r²SCAN gives Ta₄Cr₃C₇ (R3) a D(E) averaged from about 0.4 eV below to about 0.4 eV above E_F of 0.262 states/eV per atom, a spin polarization around the Fermi energy of 11.99 % and a largest on-site spin moment of 2.363 μ_B.
HSE06+BSE gives a two-dimensional (2D) nanosheet of PtTeSe₄ (P1̄) (1 layer) an E_B of the lowest-lying direct exciton of 0.434 eV.
r2SCAN+SOC predicts that the point defect Ge_Si in Sc₃Zn₄Si₂ (P31m) (1 in 6) has a D(E) averaged from about 0.4 eV below to about 0.4 eV above E_F of 0.350 states/eV per atom.
N12 gives the point defect V_W⁰ (site 1 of 2) in TaW₂MoSe₈ (Cm) (24-atom cell) (remark: doubtful: the average over energy may be far from the value at the Fermi level itself, and can even change the other way) a D(E) averaged from about 0.4 eV below to about 0.4 eV above E_F of 0.428 states/eV per atom.
optB88-vdW gives the point defect In_Ga⁰ (site 1 of 3) in InGa₅P₆ (R3) (24-atom cell) a calculated max. energy gap near E_F of 1.222 eV and a calculated energy gap between occupied and unoccupied states of 1.222 eV.
r²SCAN gives V2ZnHg3Ga2 (Fmmm) a formation energy per atom of 0.2 eV atom⁻¹.
PBEsol+SOC gives the (10-10) surface of PdNi5 (P-62m) (7.5 Å film) a surface energy per unit area of 2.5 J m⁻².
r²SCAN gives the point defect Ir_Cu in 2H-YCuO₂ (P6₃/mmc) (12.5% Ir) a total spin moment per cell of 2 μ_B.
LDA gives TaNbVW (F4̄3m) (remark: doubtful: it includes the strain energy of another functional's geometry) a formation energy per atom of 0.0 eV atom⁻¹.
PBEsol+SOC predicts that In substituting for Sr in SrSiO3 (Pm-3m) (1 in 8) has a total spin moment per cell of 0.999 μ_B, a largest on-site spin moment of 0.508 μ_B and a largest absolute orbital contribution to an atom's magnetic moment of 0.000 μ_B.
HSE06 gives a (110)-oriented WMn₂Si surface (Fm3̄m) (10.1 Å film) a calculated electronic band gap of 0.0 eV.
r2SCAN+SOC predicts that Hf₂Zr₂Zn₂In₅ (Pm) has a D(E) averaged from about 0.4 eV below to about 0.4 eV above E_F of 0.378 states/eV per atom and a Zr₄Zn₂In₅–Hf₄Zn₂In₅ mixing energy (P2/m endmembers as reference) of 0.238 meV/atom.
HISS gives the point defect V_Sn⁰ (4-fold site) in PdAu₃In₃Sn₃ (P3m1) (30-atom cell) (remark: doubtful) a D(E) averaged from about 0.4 eV below to about 0.4 eV above E_F of 0.311 states/eV per atom.
rVV10 gives the point defect Au_Mg in trirutile MgBi₂O₆ (1 in 4) (remark: doubtful) a total spin moment per cell of 0.926 μ_B.
HSE06 gives the (110) surface of Au5Cu4Ge (P4/mmm) (6.6 Å film) a calculated electronic band gap of 0.0 eV.
r2SCAN+rVV10 gives Nb4VMn5 (P4/mmm) (remark: doubtful: it includes the strain energy of another functional's geometry) a formation energy per atom of 0.0 eV atom⁻¹.